First-principles data

When Al₁₃Ba₇ (P-3m1) (r2SCAN lattice parameters and atomic positions) is calculated with r²SCAN + Boltzmann transport with a constant mean free path (remark: not checked against measurements), the transverse orbital magnetoresistance ratio averaged over three axes for field times mean free path of 100 T nm is 2.1 %, the transverse orbital magnetoresistance ratio averaged over three axes for field times mean free path of 1000 T nm is 81 %, the orbital LMR at B × MFP = 100 T nm (mean of three axes) is 0.59 % and the orbital LMR at B × MFP = 1000 T nm (mean of three axes) is 7.8 %.
We ran ωB97M-V//ωB97X-D3(BJ) on gaseous NiCl2(C2H4) (name: dichloro(ethylene)nickel) and found that its change in cation energy upon geometry optimization from the neutral structure (cation rearranges) is -1.00 eV and its energy change on structural relaxation of the anion after vertical electron attachment is -0.30 eV.
We ran HISS on H_i in a-In-Ga-O (In:Ga = 3:1) (180-atom model no. 4, E_F = E_CBM, chemical potential from ½H₂) (remark: a learned potential made the glass; not checked against measurements) and found that its ΔE_f of the most stable configuration among the sites, q = +1 is -0.84 eV, its formation energy at the most stable site in charge state -1 (hydride only at charge -1) is 0.46 eV and its lowest formation energy over all sites for a hydroxyl next to two trapped electrons at charge -1 is 0.46 eV.
When an O atom (bonded to 1 In and 3 Zn; 3.78 Å from the defect) at an O vacancy (charge 0; the missing O was bonded to 2 In and 2 Zn; nearest metals Zn at 1.5 Å, Zn at 1.9 Å, In at 1.9 Å, In at 2.4 Å and Ga at 3.5 Å) in amorphous InGaZnO₄ generated with a cooling rate of 270 K/ps is calculated with DFT (r2SCAN) (remark: not checked against measurements; a learned potential made the glass; with the core hole its sign may differ), the initial-state chemical shift of the O 1s binding energy from its mean in the defect-free film is -0.10 eV and the initial-state oxygen 1s core-electron binding energy minus that of the same atom without the defect is -0.23 eV.
We ran optB88-vdW//r²SCAN+rVV10 on the reaction [C4H11O3Si]* + Ru(tmm)(CO)3 → [C4H11O3Si]Ru(tmm)(CO)2* + CO (Ru(tmm)(CO)3 = tricarbonyl(trimethylenemethane)ruthenium) at a full inhibitor layer of butyltrihydroxysilane (bound by Si(nBu)(OH)3 → SiC4H11O3* + H*; 2.8 per nm²) on methylated amorphous SiO₂ with 2.8 × 10¹⁴ Si-CH₃/cm² and 1.4 × 10¹⁴ OH/cm² (SiOCH model) (1.45 nm² surface unit cell) (remark: not checked against measurements; an unconfirmed saddle; one patch of a glass that a learned potential made; the slab may have a lower form) and found that its transition-state level, with the zero of energy at the separated reactants is 1.02 eV and its transition-state energy relative to the adsorbed state is 1.84 eV.
We ran PBEsol on r²SCAN+rVV10 geometries on a short-circuited Al(111)/wurtzite AlN(0001)/Al(111) capacitor (8 cation planes thick, fcc Al strained to fit the film, abrupt single-domain model, polarized from bottom to top, with one N moved from the film's outermost layer into the electrode at the top interface, one per 58 Å², neutral cell) (remark: not checked against measurements; an electrode reconstructed) and found that its energy to transfer that N atom into the electrode is 3.28 eV.
When isolated Pt atom on defective free-standing ML 1T-HfS₂ (one V_S, upper S sublayer) is calculated with rev-vdW-DF2 on r²SCAN+rVV10 geometries (remark: the same calculation in r2SCAN+rVV10 missed its lab check), the maximum binding energy over all sites, relative to the free atom (positive = bound) is 7.20 eV, the energy at the top of the pass-through barrier, relative to the atom far from the sheet is -4.31 eV, the ΔE at the most stable site, relative to an adatom on the defect-free sheet is -2.59 eV and the saddle-point energy for permeation through the sheet, relative to an adatom on the pristine sheet is 0.30 eV.
We ran hybrid DFT (HSE06) on the F_O–Hᵢ center in theta-aluminum(III) oxide (most stable geometry for each charge state) (remark: it may have changed its form; a charge isn't stable at this strain; not checked against measurements) and found that its change in defect formation energy at +2% biaxial strain in the (001) plane for charge state -2, with the Fermi level at the VBM is -414 meV.
When polar Pca2₁ ZrO₂ with cation-site fractions of 3.12% Ca and 3.12% Mo (σ = 0, single SQS configuration, Zr₃₀CaMoO₆₄) is calculated with DFT (r2SCAN) (remark: not checked against measurements), the a-axis lattice constant is 5.296 Å, the b lattice parameter is 5.076 Å and the unit-cell parameter c is 5.104 Å.
When the reaction Ni(acac)2* → Ni(CH3C(O)CC(CH3)O)(acac)* + H* on Al/Ni-terminated NiAl(110) precovered with 1.8 acac per nm² (1.64 nm² cell, acac: acetylacetonate) is calculated with RPBE//rev-vdW-DF2 (remark: the reactant is unbound in this method, so this means little), the energy barrier for the surface reaction from the adsorbed initial state is 1.94 eV.
When C_Si in β-trisilicon tetranitride (P6₃/m) (most stable geometry for each charge state) is calculated with DFT (r2SCAN) (remark: not checked against measurements), the minimum principal component of the elastic dipole tensor, charge state -2, Fermi level at the valence band maximum (positive for expansion) is -7.5 eV, the P_2 (principal elastic dipole components ordered P_1 ≤ P_2 ≤ P_3, positive = expansive), q = -2, E_F = E_VBM is -5.9 eV and the elastic dipole tensor, max. principal value (q = -2, E_F at VBM, > 0 for expansion) is 6.9 eV.
When the gas-phase dissociative electron attachment e⁻ + SiH3(CH2Ph) → SiH3 + CH2Ph⁻ is calculated with PBE0-D3(BJ)//ωB97X-D3(BJ) (remark: not checked against measurements), the thermochemical threshold at 0 K is 2.23 eV.
We ran DFT (r2SCAN) on an In atom (bonded to 6 O; 3.34 Å from the defect) at interstitial H (charge -1; as a hydroxyl; nearest metals Ga at 2.4 Å, In at 2.6 Å, In at 2.6 Å, Ga at 2.8 Å and In at 2.9 Å) in amorphous InGaO_x (In/Ga = 2/1) (remark: not checked against measurements; a learned potential made the glass; metals trap two of the electrons, and in HSE06 such forms are almost never as stable as charge +1; without the cell's charged background, about 0.2 eV higher per unit of positive charge; with the core hole its sign may differ) and found that its initial-state chemical shift of the In 1s binding energy from its mean in the defect-free film is 0.19 eV and its initial-state indium 1s core-electron binding energy minus that of the same atom without the defect is 0.06 eV.
When the gas-phase dissociation In(hfac) → In + hfac (hfac: hexafluoroacetylacetonato) is calculated with r²SCAN-D4//ωB97X-D3(BJ) (remark: not checked against measurements), the bond dissociation energy D_0 is 4.27 eV.
When a C atom (bonded to 2 H, C and Ga, and to Mo of the surface; one of 2 alike) of intact adsorbed GaEt3 on bare Mo(110) (coverage 0.89 per nm²) is calculated with r²SCAN+rVV10 (remark: at best metastable, as a reacted form is lower), the minimum bond distance r_min(C–H) is 1.09 Å, the largest bond length d(C–H) is 1.14 Å, the C–C bond length is 1.52 Å, the C–Ga bond length is 2.03 Å, the adsorbate–surface C–Mo bond length is 2.64 Å and the Δz above the uppermost heavy atom of the adsorbate-free surface is 2.7 Å.
When Sr_Hf in ferroelectric orthorhombic hafnium(IV) oxide is calculated with DFT (r2SCAN), the Q_Bader(Sr), q = +2 is 1.62 e and the Q_Bader(Sr), q = -2 is 1.58 e.
When the cobalt–copper neutral-atom pair in isolation (classical trajectories on the repulsive branch of the lowest potential curve found, at the stated c.m. energy) is calculated with scalar-relativistic MP2 (remark: not checked against measurements; less sure, as one determinant describes the pair poorly), the MTCS at 100 eV is 3.30 Å², the MTCS at 300 eV is 2.06 Å², the MTCS at 1000 eV is 1.09 Å² and the MTCS at 3000 eV is 0.573 Å².
We ran DFT (PBEsol) on monoclinic Hf₀.₅Zr₀.₅O₂ (P21/c) with Sc on 6.25% of its metal sites, 1.56% of its O sites vacant as charge compensation and an extra 3.12% vacant without it (σ = 0, single SQS configuration, Hf₁₅Zr₁₅Sc₂O₆₁) (remark: not checked against measurements) and found that its average clamped static dielectric constant is 19.3, its average high-frequency dielectric constant ε_∞ is 5.48, its lowest principal static κ at fixed strain is 16.1, its intermediate principal static dielectric constant at constant strain is 20.0 and its largest principal static ε_r at constant strain is 21.7.
We ran rev-vdW-DF2//r²SCAN+rVV10 on dimethylbis(methylcyclopentadienyl)hafnium adsorbed on clean (110) surface of tungsten (1.13 nm² surface unit cell) (remark: this method missed its lab check on desorption; crowded by its periodic images; the adsorbed molecule has a nearly broken bond) and found that its molecular E_ads, negative for exothermic adsorption is -2.25 eV.
When interstitial Mo in amorphous Si₄O₅N₂ (charge state +1, averaged over cells) is calculated with DFT (r2SCAN) (remark: a learned potential made the glass), the Bader charge of molybdenum (Mo) at the beginning of the diffusion hop is 1.19 e, the total spin moment at the initial state (IS) of the hop is 3 μ_B, the NN distance of Mo (initial state, IS, of the migration path) is 1.98 Å and the strain energy of the amorphous host at the initial state of the hop is 3.60 eV.
When cubic aluminium antimonide is calculated with DFT (PBEsol), the onsite force constant Φ_ii of the aluminum atom along any direction is 7.9 eV/Å².
When oxygen vacancy (V_O) close to the interface between amorphous HfO₂ and amorphous InGaZn₄O₇ (layer: amorphous HfO₂, distance from interface 1: 5.4 Å, bonded atoms: 3 Hf) is calculated with HISS (remark: one site in one model; one charge is only metastable; the glass itself may hold the carrier; the same calculation in HSE06 missed its lab check), the Fermi level above the amorphous InGaZn₄O₇ VBM at which charge states +1 and 0 have equal formation energy is 4.08 eV.
When a Si atom (bonded to 4 F) of intact adsorbed SiF4 on bare (10-10) face of AlN (coverage = 1.08/nm2) is calculated with r²SCAN ΔSCF on r²SCAN+rVV10 geometries (remark: not checked against measurements; at best metastable, as a reacted form is lower), the Si 2p3/2 BE shift, initial-state part (reference: Si bonded to 4 F in gas-phase SiF₄) is 1.69 eV.
We ran DFT-LDA on polar Pca2₁ ZrO₂ with cation-site fractions of 6.25% La and 6.25% Ta ((001) film, +2% biaxial strain, one Zr₂₈La₂Ta₂O₆₄ SQS) (remark: not checked against measurements) and found that its a-axis lattice constant is 5.335 Å, its b lattice parameter is 5.153 Å and its unit-cell parameter c is 4.995 Å.
When a C atom (in C6H5CoO; bonded to H, 2 C and Co; one of 5 alike) of reacted CoCp(CO)2 (split into C6H5CoO (on Ir) and CO (on Ir)) on (2×2)-O_fcc/Ir(111) at θ_O = 0.25 (coverage = 0.98/nm2) is calculated with PBEsol ΔSCF on r²SCAN+rVV10 geometries (remark: not checked against measurements; other products may be lower), the core-level C 1s binding-energy shift (relative to C bonded to H, 2 C and Co in gaseous CoCp(CO)2, after adding the adsorbate-free surface's work function) is -1.06 eV.
We ran r²SCAN-D4//ωB97X-D3(BJ) on gaseous Ir(CO)(PMe3) (name: carbonyl(trimethylphosphine)iridium) (remark: not checked against measurements; includes a large, rough spin-orbit shift) and found that its adiabatic ionization energy is 6.62 eV, its EA_vert is 0.50 eV and its adiabatic electron affinity EA_ad is 1.04 eV.
When the reaction AlMe3 → C3H8Al* + H* (by C-H scission; AlMe3 = trimethylaluminium) at a full inhibitor layer of acetic acid (bound by AcOH → C2H3O2* + ½ H2; 7.6 per nm²), less one molecule per cell, on clean (0001) surface of ruthenium (10 Pa gas pressure, 1.57 nm² cell) is calculated with transition-state theory on rev-vdW-DF2//r²SCAN+rVV10 (remark: not checked against measurements; an unconfirmed saddle; the inhibitors move aside, over an unknown barrier; with estimated vibrations), the Arrhenius activation energy referenced to the adsorbed state at 250 °C is 0.45 eV, the common logarithm of the forward reaction rate coefficient (per second, from the adsorbed state) at 250 °C is 8.8, the log10 of the back-reaction rate constant in s⁻¹ at 250 °C is 6.1 and the lg of the reactive collision probability at the surface at 250 °C is -4.2.
We ran B3LYP-D4/C-PCM on the second transition structure along the aqueous pathway for H₃O⁺-assisted Nb–O scission by HF in Nb₂O₅ modeled as a NbO(OH)₂-ONbO(OH)₂ cluster (3 further explicit waters, etchant at 1 mol/L, its parts already together, a path on which the metal first binds the new group; at this point: Nb-O breaks) and found that its Nb–O distance to the leaving group is 3.300 Å and its modulus of the imaginary frequency ω_i is 68 cm⁻¹.
We ran r²SCAN with semicore states on an O atom (bonded to 1 In and 2 Ga at 1.81 to 2.16 Å) (the higher in coupling of 2 such) in amorphous InGaO_x (In/Ga = 1/1) (quenched sample no. 4, free of defects) (remark: such values missed their lab check; a learned potential made the glass) and found that its C_Q (e²qQ/h) of ¹⁷O is 5.38 MHz.
We ran PBE0-D3(BJ)//ωB97X-D3(BJ) on the gas-phase protolysis Ru(C2H5)Cp(CO)2 + N2H4 → Ru(NH2NH)Cp(CO)2 + C2H6 (remark: the same calculation in ωB97M-V missed its lab check on activation energies) and found that its enthalpic barrier at 298 K from infinitely separated reactants along the singlet reaction path is 203.8 kJ mol⁻¹.
We ran LAK on β-brass (ZnCu) (remark: not checked against measurements) and found that its resistivity–mean free path product, constant-λ approximation is 7.19 ×10⁻¹⁶ Ω m².
When *Al(CH₃)₃ + *TiCl₄ → *Al(CH₃)₃Cl + *TiCl₃ on Al-terminated Al₃Ti(110) is calculated with r²SCAN+rVV10//rev-vdW-DF2 (remark: this method puts whole depositions too far uphill; may include the slab's own magnetism), the Δ_rE for separately adsorbed species is 0.68 eV.